DFT results

- BaSbGaS$_4$ in P2$_1$/m, Br$_\text{S}$ (site 1 of 3), 1 in 16: mTASK largest spin moment on one atom 0.158 μB
- PbFe$_2$P$_4$O$_{14}$ in P$\bar{1}$: MGGAC (remark: not the ground state) largest spin moment on one atom 4.304 μB
- trirutile Ta$_2$VO$_6$: HSE06 (remark: not the ground state) largest spin moment on one atom 2.537 μB
- TaNbVO$_6$ in Cm: LDA+U largest spin moment on one atom 2.659 μB